m-HfO<sub>2</sub> (001) slab in vacuum (P21/c, 6 cation layers), 2x1 slab supercell without adsorbates by one-shot HSE06 on r2SCAN+rVV10 orbitals and geometries (remark: this method missed its lab check; the k-mesh can miss a band edge) -> ionisation potential from the bulk valence band maximum averaged over the two faces 8.52 eV
a free-standing (101) film of 8 cation layers cut from polar orthorhombic (Pca21) Hf0.5Zr0.5O2, polar axis c, Hf and Zr in alternate planes, at +3% biaxial strain, with 1 × (OH⁻ added on the positive face and H⁺ added on the negative face) per 39 Å² cell by HSE06 on r2SCAN+rVV10 geometries (remark: not checked against measurements; sensitive to the arrangement of H; the k-mesh can miss a band edge) -> ionization potential E<sub>vac</sub> − E<sub>VBM</sub> at the positively polarized surface 7.77 eV, ionization potential of the negatively polarized surface 5.89 eV, EA of the positively polarized surface 3.28 eV, electron affinity (EA) on the face with negative polarisation charge 1.40 eV, theoretical E<sub>g</sub> (counting any surface states) 4.49 eV
a free-standing (001) film of 12 cation layers cut from monoclinic (P21/c) ZrO2, bare by one-shot HSE06 on r2SCAN+rVV10 orbitals and geometries (remark: this method missed its lab check; the k-mesh can miss a band edge) -> ionisation potential from the bulk valence band maximum averaged over the two faces 8.30 eV